Computed values

Within LDA, a nanosheet of Bi2Se2Te is found to have an ionization potential of 6.11 eV.

A sheet of PtSe2 (two layers, parallel, Se over Pt) was studied in r²SCAN+rVV10, where its ionization potential equals 5.44 eV.

A nanosheet of ordered In0.5Ga0.5S (bilayer, 0° twist, S atop In) was studied in r²SCAN+D3(BJ) (remark: doubtful), where its ionization potential equals 6.64 eV.

A nanosheet of indium monoselenide (InSe) (bilayer, 180° twist, Se on top of Se) was studied in PBEsol, where its ionization potential equals 5.58 eV.

Within r2SCAN, a nanosheet of tungsten disulphide (WS2) (bilayer, 180° twist, S on top of S) is found to have an ionization potential of 5.67 eV.

A nanosheet of SSeW (180°-twisted bilayer, S-on-W stacking) was studied in PBE (remark: doubtful), where its ionization potential equals 4.24 eV.

A nanosheet of titanium diselenide (TiSe2) (180°-twisted bilayer, Se-on-Ti stacking) was studied in PBE+D3(BJ), where its ionization potential equals 5.92 eV.

A nanosheet of cobalt(II) chloride (CoCl2) (bilayer, parallel stacking, Cl above subsurface Cl) was studied in PBEsol, where its ionization potential equals 5.74 eV.

Within LDA+SOC, a nanosheet of gallium(II) sulfide (GaS) (180°-twisted bilayer, S-on-Ga stacking) is found to have an ionization potential of 6.14 eV.

Within LDA, a sheet of WSeTe (two layers, parallel, Se over Te) (remark: doubtful) is found to have an ionization potential of 4.33 eV.

Within r2SCAN, a nanosheet of SbScSe2Te (180°-twisted bilayer, Te-on-Se stacking) (remark: doubtful: the smearing may have much effect on the result) is found to have an ionization potential of 3.92 eV.

A nanosheet of tin(IV) sulfide (SnS2) (bilayer, parallel stacking, S above subsurface S) was studied in PBE+D3(BJ), where its ionization potential equals 6.72 eV.

A nanosheet of BiSbSe3 (180°-twisted bilayer, Se-on-Bi stacking) was studied in PBE+D3(BJ) (remark: doubtful), where its ionization potential equals 5.45 eV.

Within r²SCAN+D3(BJ), a nanosheet of BiSbSe2Te (180°-twisted bilayer, Se-on-Te stacking) (remark: doubtful) is found to have an ionization potential of 5.45 eV.

A nanosheet of STeW was studied in optB86b-vdW (remark: doubtful), where its ionization potential equals 4.50 eV.

Within PBE+D4, a sheet of Bi2Se3 is found to have an ionization potential of 5.93 eV.

A nanosheet of BiSbSnTe4 (bilayer, 0° twist, Te atop Bi) was studied in rev-vdW-DF2 (remark: doubtful), where its ionization potential equals 5.08 eV.

A nanosheet of BiSbSeTe2 (bilayer, 0° twist, Te atop Se) was studied in LDA (remark: doubtful), where its ionization potential equals 5.23 eV.

A sheet of MoSe2 was studied in HSE06@PBE, where its ionization potential equals 5.44 eV.

A nanosheet of InSbTe3 was studied in PBE+D3(BJ) (remark: doubtful), where its ionization potential equals 4.80 eV.

A sheet of PtSSe (two layers, turned 180°, Se over Se) was studied in r²SCAN+rVV10 (remark: doubtful), where its ionization potential equals 6.33 eV.

Within optB86b-vdW, a nanosheet of indium monotelluride (InTe) is found to have an ionization potential of 5.62 eV.

Within LDA, a nanosheet of GaInSTe (180°-twisted bilayer, S-on-Ga stacking) (remark: doubtful) is found to have an ionization potential of 5.02 eV.

Within LDA, a sheet of CdInAlS4 (two layers, turned 180°, S over S) (remark: doubtful) is found to have an ionization potential of 5.00 eV.

Within r²SCAN+D3(BJ), a nanosheet of gallium(II) selenide (GaSe) is found to have an ionization potential of 6.14 eV.

A nanosheet of zirconium(IV) sulfide (ZrS2) (bilayer, 0° twist, S atop Zr) was studied in HSEsol, where its ionization potential equals 6.95 eV.

Within LDA+SOC, a sheet of SiSSe (two layers, parallel, Se over S) (remark: doubtful) is found to have an ionization potential of 5.97 eV.

Within HSE06, a nanosheet of GeI2LaLu (remark: doubtful) is found to have an ionization potential of 4.83 eV.

Within rSCAN, a nanosheet of HfSSe (bilayer, 180° twist, S on top of S) (remark: doubtful) is found to have an ionization potential of 6.09 eV.

A nanosheet of BiSSbTe2 was studied in HSE06 (remark: doubtful), where its ionization potential equals 6.40 eV.

A sheet of Zn2PBr (two layers, turned 180°, Br over Zn) was studied in PBE+D3(BJ) (remark: doubtful), where its ionization potential equals 4.05 eV.

A sheet of Bi2S3 (two layers, parallel, S over S) was studied in PBE+D3(BJ), where its ionization potential equals 6.26 eV.